Relaxed structures from a DFT study of these cases:
- an O vacancy with added 2 H near the interface of GeO2 on Ge(001)
- an O vacancy near the interface of GeO2 on Ge(001)

They can include metastable forms and reference structures, such as a clean host or a free molecule. Learned potentials proposed many of the starting structures, and made any amorphous part.

A periodic cell (Ge124H8O62), relaxed in r2SCAN:
194
Lattice="11.3532 0 0 0 11.3532 0 0.4811 -0.3806 28.5721" pbc="T T T"
O 4.966 4.855 0.087
H 4.326 9.27 0.056
O 5.935 0.341 0.504
O 3.134 2.832 0.809
O 8.554 8.275 0.76
H 11.101 5.433 0.989
Ge 7.219 1.317 1.266
Ge 2.043 7.43 1.306
Ge 9.757 9.49 1.296
Ge 1.935 1.67 1.446
Ge 4.264 4.033 1.492
Ge 10.141 4.372 1.522
Ge 3.843 9.188 1.486
Ge 7.397 7.145 1.555
Ge 0.175 8.39 2.637
Ge 3.013 11.189 2.702
Ge 8.612 11.198 2.656
Ge 0.149 2.775 2.756
Ge 5.891 2.751 2.771
Ge 2.942 5.63 2.758
Ge 5.716 8.367 2.838
Ge 8.669 5.622 2.966
Ge 4.458 1.262 4.144
Ge 10.056 1.279 4.095
Ge 1.49 9.877 4.14
Ge 1.526 4.212 4.196
Ge 10.16 7.051 4.231
Ge 7.169 9.868 4.159
Ge 7.222 4.158 4.264
Ge 4.387 6.919 4.272
Ge 2.994 2.733 5.53
Ge 8.674 2.706 5.583
Ge 2.936 8.429 5.571
Ge 8.649 8.467 5.564
Ge 5.825 11.264 5.646
Ge 11.444 11.26 5.588
Ge 5.794 5.536 5.689
Ge 0.153 5.601 5.667
Ge 1.543 1.339 6.968
Ge 7.252 1.327 7.047
Ge 10.062 4.152 7.021
Ge 7.242 7.023 6.999
Ge 4.37 9.834 7.009
Ge 10.037 9.859 7.042
Ge 4.368 4.116 7.061
Ge 1.566 7.02 7.062
Ge 2.949 -0.082 8.4
Ge 0.142 2.746 8.427
Ge 8.639 5.594 8.416
Ge 5.807 8.421 8.427
Ge 8.642 -0.083 8.486
Ge 5.816 2.727 8.465
Ge 2.973 5.579 8.471
Ge 11.468 8.428 8.452
Ge 4.358 1.314 9.85
Ge 1.556 9.852 9.845
Ge 10.084 1.343 9.879
Ge 1.536 4.157 9.879
Ge 7.225 4.196 9.851
Ge 4.407 7.01 9.877
Ge 10.041 6.996 9.865
Ge 7.204 9.838 9.879
Ge 5.738 -0.114 11.272
Ge 11.508 -0.098 11.276
Ge 2.969 2.741 11.292
Ge 8.664 2.806 11.261
Ge 5.805 5.582 11.3
Ge 11.469 5.586 11.283
Ge 8.625 8.413 11.293
Ge 2.981 8.45 11.281
Ge 7.155 1.39 12.57
Ge 1.581 1.287 12.723
Ge 4.352 4.189 12.725
Ge 10.073 4.193 12.749
Ge 1.552 7.019 12.669
Ge 7.194 7.008 12.731
Ge 10.091 9.833 12.68
Ge 4.355 9.851 12.787
Ge 8.588 -0.022 13.895
Ge 11.528 2.711 14.103
Ge 5.791 2.76 14.091
Ge 2.953 5.648 14.142
Ge 11.543 8.418 14.133
Ge 8.633 5.627 14.154
Ge 5.739 8.382 14.188
Ge 2.934 -0.103 14.274
Ge 7.279 9.889 15.345
Ge 10.002 1.282 15.379
Ge 1.553 4.177 15.536
Ge 7.112 4.246 15.5
Ge 4.468 1.308 15.614
Ge 10.114 7.031 15.565
Ge 4.356 6.947 15.71
Ge 1.53 9.779 15.752
Ge 8.802 2.953 16.691
Ge 9.115 8.989 16.662
Ge 10.877 10.829 16.749
Ge 5.965 -0.152 16.875
Ge 3.236 3.019 16.948
Ge 11.24 5.321 16.912
O 9.907 4.209 17.244
Ge 5.925 5.662 17.158
Ge 2.949 8.373 17.315
O 4.529 4.251 17.546
H 6.839 0.704 17.792
O 8.308 8.714 18.244
O 10.992 0.335 18.326
O 8.334 2.275 18.282
H 0.412 5.632 18.297
Ge 4.607 9.909 18.417
H 4.478 4.263 18.541
O 2.573 2.685 18.564
O 2.012 7.41 18.587
O 3.805 -0.048 19.206
H 5.647 6.875 19.485
O 10.554 7.568 19.52
O 1.113 9.725 19.649
Ge 8.517 3.07 19.813
Ge 0.894 8.002 19.822
Ge 9.123 8.583 19.783
O 5.576 9.398 19.826
O 7.193 4.256 19.873
Ge 11.195 10.907 19.866
O 10.133 3.694 20.009
Ge 2.909 3.093 20.232
O 4.335 4.201 20.163
O 9.713 10.12 20.391
Ge 6.145 7.867 20.53
O 7.888 7.959 20.838
Ge 4.132 0.257 20.886
O 1.548 3.962 20.865
O 0.428 0.737 20.983
Ge 5.885 4.417 21.032
O 8.262 1.898 21.09
O 5.832 0.524 21.239
O 3.248 1.726 21.234
Ge 11.22 3.847 21.37
O 1.253 7.562 21.481
O 6.039 6.005 21.724
O 3.558 10.284 21.868
Ge 6.817 1.71 22.047
O 10.874 5.385 22.067
O 5.997 3.236 22.285
O 5.588 8.251 22.292
O 10.854 2.694 22.62
Ge 11.426 1.046 22.67
Ge 0.391 6.714 22.769
Ge 4.465 9.441 23.092
O 10.257 -0.105 23.213
Ge 6.099 6.721 23.449
O 10.376 7.522 23.542
O 7.286 1.28 23.65
O 1.481 0.964 23.7
O 3.514 2.96 23.736
O 7.756 6.1 23.718
O 4.537 5.949 23.923
O 1.637 6.27 23.921
O 3.276 8.555 23.984
H 3.893 3.759 24.126
O 5.207 10.675 24.06
Ge 3.167 6.892 24.532
Ge 6.737 -0.063 24.603
Ge 2.204 2.259 24.636
Ge 9.234 6.621 24.562
O 8.083 10.18 24.599
O 6.063 7.998 24.736
Ge 9.671 10.944 24.847
O 1.02 3.501 24.903
O 10.159 5.242 25.109
O 10.617 9.655 25.512
H 9.615 0.845 25.698
O 8.678 7.564 25.939
Ge 11.3 4.287 26.012
O 2.865 1.515 26.067
O 6.49 0.578 26.21
Ge 6.97 7.866 26.224
O 3.097 6.78 26.274
O 1.757 10.145 26.523
O 10.402 3.004 26.81
Ge 11.575 9.405 26.925
O 6.297 6.467 27.027
O 0.463 7.688 27.043
Ge 2.658 0.154 27.116
O 0.962 5.06 27.222
O 6.686 9.278 27.209
Ge 1.79 6.606 27.463
O 4.209 10.821 27.515
Ge 5.948 10.851 27.468
O 8.09 4.332 27.618
Ge 9.335 3.224 28.199
Ge 6.896 5.432 28.314
O 10.783 9.948 28.393
O 1.742 0.654 28.516
O 8.588 1.644 28.475

A periodic cell (Ge124H8O62, charge +2), relaxed in r2SCAN:
194
Lattice="11.3532 0 0 0 11.3532 0 0.4811 -0.3806 28.5721" pbc="T T T"
O 4.963 4.854 0.072
H 4.299 9.326 0.064
O 5.754 0.596 0.569
O 8.539 8.232 0.747
O 3.133 2.822 0.796
H 11.106 5.437 1.009
Ge 7.186 1.378 1.319
Ge 2.017 7.455 1.319
Ge 9.731 9.468 1.289
Ge 1.96 1.646 1.456
Ge 4.248 4.033 1.481
Ge 10.15 4.369 1.537
Ge 3.84 9.194 1.5
Ge 7.418 7.121 1.639
Ge 8.571 11.181 2.636
Ge 0.146 2.745 2.744
Ge 2.916 5.624 2.743
Ge 0.152 8.399 2.656
Ge 3.025 11.187 2.737
Ge 5.876 2.797 2.819
Ge 5.705 8.355 2.855
Ge 8.699 5.602 3.018
Ge 10.034 1.256 4.076
Ge 4.464 1.263 4.167
Ge 1.514 4.19 4.187
Ge 1.482 9.876 4.152
Ge 7.157 9.855 4.168
Ge 7.219 4.17 4.307
Ge 4.363 6.902 4.27
Ge 10.176 7.045 4.264
Ge 2.979 2.718 5.532
Ge 8.664 2.682 5.586
Ge 2.919 8.411 5.573
Ge 8.637 8.45 5.571
Ge 11.42 11.249 5.586
Ge 5.772 5.537 5.706
Ge 0.157 5.573 5.677
Ge 5.82 11.249 5.658
Ge 1.523 1.322 6.963
Ge 10.052 4.128 7.02
Ge 7.226 7.014 7.007
Ge 4.357 9.813 7.008
Ge 10.024 9.84 7.043
Ge 7.246 1.304 7.054
Ge 4.351 4.095 7.059
Ge 1.561 6.994 7.066
Ge 2.925 -0.109 8.389
Ge 11.478 2.718 8.427
Ge 8.618 5.565 8.408
Ge 5.788 8.401 8.43
Ge 11.451 8.398 8.442
Ge 8.629 -0.11 8.488
Ge 5.796 2.7 8.455
Ge 2.96 5.549 8.472
Ge 4.338 1.285 9.835
Ge 7.204 4.162 9.837
Ge 1.538 9.818 9.831
Ge 10.071 1.311 9.876
Ge 1.517 4.127 9.873
Ge 4.393 6.972 9.871
Ge 10.021 6.967 9.853
Ge 7.188 9.811 9.877
Ge 8.635 2.767 11.243
Ge 5.714 -0.145 11.257
Ge 11.488 -0.142 11.264
Ge 2.943 2.7 11.281
Ge 5.788 5.539 11.291
Ge 11.439 5.549 11.266
Ge 2.959 8.407 11.258
Ge 8.608 8.381 11.287
Ge 7.138 1.344 12.557
Ge 1.517 6.987 12.643
Ge 1.559 1.238 12.706
Ge 4.333 4.141 12.712
Ge 10.038 4.151 12.72
Ge 7.181 6.96 12.716
Ge 10.07 9.799 12.676
Ge 4.331 9.807 12.752
Ge 8.562 -0.065 13.897
Ge 5.748 2.676 14.079
Ge 11.479 2.658 14.057
Ge 2.889 5.581 14.099
Ge 8.632 5.6 14.143
Ge 5.744 8.368 14.146
Ge 11.513 8.372 14.125
Ge 2.911 -0.172 14.244
Ge 9.993 1.226 15.373
Ge 7.186 4.094 15.444
Ge 7.282 9.831 15.359
Ge 1.482 4.112 15.485
Ge 4.452 1.188 15.603
Ge 4.208 7.032 15.607
Ge 10.11 6.979 15.579
Ge 1.492 9.745 15.733
Ge 5.655 5.458 16.721
Ge 9.112 8.929 16.683
Ge 3.131 2.878 16.83
Ge 8.838 2.864 16.756
Ge 10.858 10.785 16.755
Ge 11.232 5.266 16.918
Ge 5.982 11.126 16.907
O 9.864 4.197 17.272
Ge 2.888 8.369 17.331
O 4.411 4.182 17.379
H 6.828 0.653 17.827
H 6.176 5.991 18.063
O 10.972 0.308 18.322
H 0.447 5.574 18.287
O 8.322 8.657 18.288
O 8.362 2.225 18.358
H 4.41 4.196 18.398
Ge 4.628 9.78 18.427
O 2.505 2.543 18.463
O 2.03 7.363 18.608
O 3.954 -0.15 19.266
O 10.605 7.516 19.543
O 1.135 9.71 19.599
O 7.251 4.382 19.722
Ge 8.536 3.144 19.823
Ge 0.934 7.992 19.841
Ge 9.193 8.54 19.79
O 5.484 8.908 19.772
O 4.323 4.077 19.875
Ge 11.219 10.891 19.859
O 10.144 3.782 20.006
Ge 2.853 3.045 20.094
O 9.755 10.077 20.413
O 1.566 4.007 20.736
Ge 5.821 4.558 20.71
Ge 4.168 0.315 20.92
Ge 6.275 7.853 20.851
O 8.008 7.86 20.902
O 0.474 0.726 20.956
O 5.605 6.256 21.035
O 3.197 1.739 21.181
O 8.216 2.114 21.2
O 5.835 0.704 21.293
Ge 11.265 3.906 21.338
O 1.294 7.641 21.518
O 3.681 10.268 21.857
Ge 6.723 1.99 22.093
O 5.935 3.569 22.128
O 10.953 5.435 22.075
Ge 11.5 1.083 22.642
O 10.943 2.734 22.572
O 5.807 8.365 22.577
Ge 0.467 6.751 22.795
O 10.301 -0.024 23.198
Ge 4.498 9.58 23.216
O 10.475 7.565 23.61
O 1.556 0.995 23.667
O 7.054 1.646 23.75
O 3.552 2.975 23.775
O 7.768 6.369 23.76
O 1.761 6.285 23.888
Ge 6.199 7.093 23.948
O 4.721 6.156 24.015
O 3.353 8.634 24.081
O 5.196 10.874 24.102
H 4.113 3.555 24.303
O 8.063 10.452 24.509
Ge 6.716 0.191 24.649
Ge 3.215 6.956 24.597
Ge 2.228 2.273 24.668
Ge 9.33 6.723 24.663
Ge 9.688 -0.247 24.834
O 1.009 3.494 24.91
O 10.137 5.25 25.113
O 6.147 8.327 25.164
O 10.522 9.762 25.537
H 9.684 1.026 25.657
Ge 11.296 4.288 26.026
O 2.876 1.545 26.11
O 8.801 7.655 26.05
O 6.526 0.703 26.297
O 3.136 6.759 26.316
O 1.723 10.204 26.428
Ge 7.171 8.048 26.583
O 10.389 3.015 26.817
O 0.499 7.72 26.859
Ge 11.566 9.44 26.88
Ge 2.704 0.123 27.094
O 0.944 5.095 27.216
O 6.423 6.603 27.197
O 4.266 10.71 27.316
Ge 1.765 6.645 27.466
O 6.988 9.497 27.516
Ge 5.977 10.96 27.543
O 8.094 4.35 27.63
Ge 9.331 3.233 28.222
Ge 6.925 5.413 28.417
O 10.822 9.897 28.395
O 1.828 0.539 28.54
O 8.582 1.657 28.515

A periodic cell (Ge124H8O62, charge +2), relaxed in r2SCAN:
194
Lattice="11.3532 0 0 0 11.3532 0 0.4811 -0.3806 28.5721" pbc="T T T"
H 4.308 9.304 0.028
O 4.982 4.81 0.086
O 5.778 0.547 0.531
O 3.137 2.8 0.816
O 8.568 8.211 0.76
H 11.144 5.407 1.003
Ge 2.013 7.415 1.248
Ge 7.191 1.344 1.26
Ge 9.751 9.458 1.268
Ge 1.958 1.615 1.436
Ge 4.26 4.005 1.483
Ge 10.162 4.342 1.486
Ge 3.843 9.153 1.456
Ge 7.433 7.089 1.603
Ge 0.177 8.367 2.634
Ge 8.58 11.167 2.625
Ge 0.145 2.725 2.727
Ge 2.913 5.616 2.727
Ge 3.04 11.146 2.71
Ge 5.895 2.751 2.805
Ge 5.716 8.332 2.823
Ge 8.718 5.568 2.988
Ge 4.475 1.225 4.136
Ge 10.045 1.233 4.058
Ge 1.496 9.845 4.126
Ge 7.165 9.832 4.135
Ge 1.523 4.166 4.157
Ge 4.379 6.88 4.24
Ge 10.189 7.016 4.228
Ge 7.24 4.136 4.274
Ge 2.992 2.691 5.521
Ge 8.681 2.655 5.585
Ge 2.934 8.386 5.565
Ge 8.649 8.422 5.558
Ge 11.436 11.22 5.571
Ge 5.788 5.507 5.681
Ge 0.172 5.553 5.668
Ge 5.832 11.217 5.652
Ge 1.535 1.294 6.943
Ge 7.258 1.276 7.038
Ge 4.371 4.069 7.036
Ge 10.072 4.104 7.004
Ge 7.241 6.978 6.981
Ge 4.372 9.783 6.993
Ge 10.038 9.817 7.02
Ge 1.578 6.97 7.051
Ge 0.144 2.688 8.429
Ge 8.636 5.54 8.41
Ge 5.806 8.364 8.425
Ge 11.466 8.377 8.445
Ge 2.942 11.219 8.393
Ge 5.81 2.676 8.461
Ge 2.98 5.521 8.472
Ge 8.648 11.214 8.491
Ge 4.352 1.259 9.832
Ge 7.22 4.138 9.835
Ge 10.038 6.946 9.842
Ge 1.552 9.799 9.828
Ge 10.082 1.291 9.873
Ge 1.539 4.1 9.862
Ge 4.407 6.949 9.867
Ge 7.203 9.774 9.858
Ge 2.962 2.675 11.3
Ge 8.65 2.744 11.267
Ge 5.804 5.518 11.311
Ge 11.467 5.528 11.268
Ge 2.975 8.384 11.281
Ge 8.622 8.351 11.295
Ge 5.736 11.166 11.257
Ge 11.503 11.191 11.284
Ge 7.147 1.305 12.553
Ge 1.578 1.216 12.718
Ge 4.353 4.115 12.722
Ge 10.062 4.147 12.724
Ge 1.537 6.957 12.65
Ge 7.192 6.95 12.726
Ge 10.088 9.762 12.676
Ge 4.353 9.784 12.761
Ge 8.579 -0.097 13.912
Ge 5.774 2.633 14.091
Ge 11.502 2.657 14.088
Ge 2.94 5.577 14.139
Ge 11.529 8.34 14.141
Ge 8.638 5.571 14.165
Ge 5.746 8.325 14.199
Ge 2.937 -0.188 14.265
Ge 9.989 1.232 15.366
Ge 7.089 4.162 15.437
Ge 7.275 9.826 15.379
Ge 1.518 4.113 15.502
Ge 4.464 1.177 15.63
Ge 10.098 6.981 15.596
Ge 4.296 6.938 15.671
Ge 1.524 9.714 15.717
Ge 8.78 2.888 16.715
Ge 9.139 8.97 16.703
Ge 10.903 10.806 16.744
Ge 3.165 2.888 16.881
Ge 11.24 5.26 16.927
Ge 5.965 11.095 16.954
Ge 5.825 5.509 17.053
O 9.896 4.153 17.199
Ge 2.933 8.346 17.324
O 4.444 4.139 17.424
H 6.836 0.649 17.822
O 11.064 0.315 18.303
O 8.33 2.247 18.317
H 0.403 5.553 18.318
O 8.382 8.821 18.316
H 4.379 4.19 18.436
O 2.498 2.559 18.489
Ge 4.609 9.772 18.508
O 2.013 7.35 18.557
H 6.654 6.863 18.834
O 3.906 -0.131 19.269
O 10.618 7.59 19.483
O 1.216 9.715 19.582
O 7.151 4.33 19.724
Ge 8.463 3.134 19.816
Ge 0.954 8.001 19.82
Ge 9.233 8.634 19.844
O 4.253 4.182 19.947
O 5.357 8.937 19.888
Ge 11.323 10.917 19.856
O 10.067 3.795 19.995
Ge 2.829 3.089 20.128
Ge 6.444 7.565 20.162
O 9.862 10.147 20.447
O 1.492 4.019 20.714
Ge 5.778 4.585 20.801
Ge 4.109 0.316 20.942
O 7.992 8.034 20.902
O 0.548 0.76 20.956
O 3.196 1.784 21.194
O 8.174 2.073 21.168
O 5.764 6.275 21.238
O 5.791 0.684 21.273
Ge 11.198 3.911 21.326
O 1.274 7.619 21.493
O 3.539 10.358 21.925
Ge 6.687 1.95 22.081
O 10.895 5.442 22.062
O 5.903 3.524 22.162
Ge 11.498 1.089 22.635
O 10.889 2.723 22.552
O 5.694 8.474 22.567
Ge 0.42 6.758 22.78
O 10.325 -0.058 23.171
Ge 4.445 9.569 23.19
O 10.424 7.582 23.578
O 1.53 1.029 23.692
O 7.062 1.584 23.724
O 7.697 6.408 23.679
Ge 6.115 7.186 23.724
O 3.546 3.001 23.766
O 1.692 6.308 23.898
O 4.658 6.18 23.953
O 3.242 8.686 24.096
O 5.095 10.886 24.138
H 4.032 3.699 24.221
Ge 3.185 6.994 24.538
O 8.024 10.403 24.456
Ge 6.658 0.129 24.598
Ge 9.231 6.727 24.574
Ge 2.217 2.32 24.656
Ge 9.628 -0.259 24.776
O 1.007 3.558 24.871
O 10.062 5.254 25.047
O 6.062 8.261 25.13
H 9.604 1.028 25.574
O 10.442 9.774 25.563
Ge 11.242 4.325 25.948
O 8.737 7.594 26.025
O 2.833 1.606 26.128
O 6.539 0.648 26.266
O 3.091 6.75 26.272
O 1.681 10.249 26.397
Ge 7.092 7.99 26.499
O 10.382 3.016 26.755
O 0.46 7.762 26.905
Ge 11.534 9.48 26.859
Ge 2.684 0.15 27.057
O 0.844 5.126 27.192
O 6.357 6.585 27.233
Ge 1.728 6.643 27.391
O 4.23 10.738 27.362
O 6.917 9.419 27.493
Ge 5.966 10.912 27.492
O 8.09 4.325 27.608
Ge 9.343 3.215 28.161
Ge 6.923 5.393 28.384
O 10.823 9.928 28.407
O 1.812 0.54 28.527
O 8.611 1.636 28.492

A periodic cell (Ge124H8O62, charge +1, net moment 1 μB), relaxed in r2SCAN:
194
Lattice="11.3532 0 0 0 11.3532 0 0.4811 -0.3806 28.5721" pbc="T T T"
O 4.982 4.827 0.099
H 4.313 9.31 0.057
O 5.765 0.588 0.559
O 3.142 2.811 0.819
O 8.567 8.214 0.772
H 11.134 5.42 1.019
Ge 7.195 1.362 1.304
Ge 2.02 7.436 1.29
Ge 9.748 9.463 1.298
Ge 1.965 1.63 1.458
Ge 4.261 4.017 1.502
Ge 10.167 4.353 1.528
Ge 3.848 9.169 1.489
Ge 7.438 7.101 1.645
Ge 8.579 11.171 2.637
Ge 0.157 2.732 2.747
Ge 2.922 5.619 2.74
Ge 0.174 8.386 2.652
Ge 3.041 11.166 2.727
Ge 5.895 2.776 2.822
Ge 5.718 8.34 2.849
Ge 8.722 5.584 3.019
Ge 10.046 1.242 4.078
Ge 4.478 1.242 4.163
Ge 1.529 4.178 4.186
Ge 7.168 9.841 4.166
Ge 1.5 9.861 4.15
Ge 7.239 4.152 4.306
Ge 4.377 6.89 4.267
Ge 10.197 7.031 4.261
Ge 2.996 2.703 5.528
Ge 8.681 2.667 5.59
Ge 2.937 8.398 5.574
Ge 8.654 8.436 5.566
Ge 11.438 11.234 5.583
Ge 5.789 5.521 5.701
Ge 0.175 5.561 5.678
Ge 5.835 11.233 5.659
Ge 1.542 1.307 6.961
Ge 10.072 4.114 7.021
Ge 7.246 6.998 7.003
Ge 4.375 9.797 7.01
Ge 10.044 9.824 7.04
Ge 7.263 1.287 7.055
Ge 4.371 4.077 7.057
Ge 1.583 6.979 7.068
Ge 0.145 2.703 8.426
Ge 8.639 5.552 8.408
Ge 5.808 8.382 8.429
Ge 11.471 8.383 8.442
Ge 2.945 11.23 8.39
Ge 5.817 2.684 8.456
Ge 2.983 5.533 8.472
Ge 8.65 11.226 8.487
Ge 4.361 1.266 9.838
Ge 7.225 4.148 9.837
Ge 1.559 9.803 9.833
Ge 10.091 1.295 9.876
Ge 1.542 4.11 9.872
Ge 4.417 6.955 9.873
Ge 10.046 6.952 9.854
Ge 7.212 9.79 9.874
Ge 8.657 2.755 11.242
Ge 2.968 2.684 11.282
Ge 5.814 5.524 11.296
Ge 11.468 5.534 11.267
Ge 2.984 8.39 11.259
Ge 8.631 8.364 11.289
Ge 5.739 11.183 11.257
Ge 11.51 11.197 11.265
Ge 7.163 1.325 12.552
Ge 1.547 6.972 12.649
Ge 1.585 1.222 12.706
Ge 4.36 4.124 12.714
Ge 10.064 4.138 12.72
Ge 7.208 6.944 12.722
Ge 10.092 9.783 12.677
Ge 4.358 9.784 12.757
Ge 8.589 -0.075 13.898
Ge 5.758 2.643 14.074
Ge 11.507 2.648 14.055
Ge 2.93 5.565 14.111
Ge 8.66 5.585 14.149
Ge 11.535 8.357 14.124
Ge 5.774 8.344 14.161
Ge 2.935 11.162 14.24
Ge 10.03 1.212 15.373
Ge 7.212 4.061 15.429
Ge 7.301 9.83 15.357
Ge 1.516 4.098 15.483
Ge 4.47 1.165 15.608
Ge 4.255 7.006 15.643
Ge 10.134 6.969 15.587
Ge 1.528 9.719 15.725
Ge 9.155 8.949 16.661
Ge 10.908 10.775 16.745
Ge 8.867 2.844 16.752
Ge 3.151 2.856 16.835
Ge 5.737 5.43 16.787
Ge 11.265 5.253 16.916
Ge 5.99 11.104 16.919
O 9.893 4.184 17.243
Ge 2.931 8.378 17.333
O 4.45 4.131 17.389
H 6.849 0.655 17.803
O 10.98 0.271 18.325
O 8.377 2.216 18.347
H 0.477 5.551 18.288
O 8.394 8.78 18.278
O 2.479 2.53 18.444
H 4.401 4.173 18.41
Ge 4.644 9.78 18.465
H 6.537 6.77 18.637
O 2.067 7.36 18.593
O 3.938 -0.146 19.264
O 10.655 7.539 19.454
O 1.192 9.713 19.591
O 7.115 4.302 19.675
Ge 8.457 3.139 19.823
Ge 0.973 7.993 19.829
Ge 9.241 8.545 19.797
O 5.427 8.913 19.813
O 4.24 4.109 19.89
Ge 11.262 10.875 19.872
O 10.037 3.845 20.024
Ge 6.426 7.475 20
Ge 2.798 3.043 20.086
O 9.833 10.045 20.475
O 1.479 3.995 20.676
Ge 5.744 4.559 20.755
O 7.985 7.83 20.767
Ge 4.113 0.301 20.936
O 0.474 0.738 20.958
O 5.675 6.264 21.092
O 3.15 1.744 21.166
O 8.164 2.104 21.197
O 5.783 0.713 21.271
Ge 11.197 3.924 21.329
O 1.28 7.638 21.511
O 3.569 10.325 21.908
Ge 6.671 1.97 22.098
O 5.881 3.547 22.149
O 10.931 5.453 22.078
Ge 11.472 1.093 22.642
O 10.891 2.736 22.553
O 5.723 8.47 22.601
Ge 0.45 6.766 22.806
O 10.283 -0.026 23.196
Ge 4.465 9.564 23.2
O 10.455 7.586 23.609
O 1.514 1.023 23.685
O 7.035 1.61 23.743
O 7.724 6.443 23.723
O 3.521 2.993 23.756
Ge 6.15 7.23 23.8
O 1.737 6.302 23.899
O 4.702 6.205 23.995
O 3.26 8.692 24.113
O 5.096 10.907 24.122
H 4.018 3.676 24.221
O 8.019 10.429 24.485
Ge 6.647 0.149 24.624
Ge 9.263 6.746 24.622
Ge 3.212 7.002 24.57
Ge 2.202 2.305 24.663
Ge 9.624 -0.241 24.817
O 0.992 3.539 24.892
O 10.085 5.266 25.079
O 6.096 8.308 25.192
H 9.604 1.041 25.623
O 10.463 9.792 25.569
Ge 11.255 4.326 25.99
O 2.841 1.587 26.118
O 8.77 7.628 26.062
O 6.525 0.666 26.288
O 3.11 6.758 26.298
O 1.69 10.247 26.42
Ge 7.128 8.019 26.564
O 10.383 3.027 26.793
O 0.479 7.757 26.884
Ge 11.541 9.475 26.88
Ge 2.69 0.15 27.083
O 0.881 5.127 27.208
O 6.392 6.603 27.264
Ge 1.747 6.657 27.43
O 4.24 10.737 27.364
O 6.955 9.459 27.539
Ge 5.971 10.934 27.533
O 8.099 4.34 27.64
Ge 9.345 3.227 28.208
Ge 6.932 5.402 28.429
O 10.823 9.918 28.418
O 1.815 0.56 28.539
O 8.608 1.647 28.518
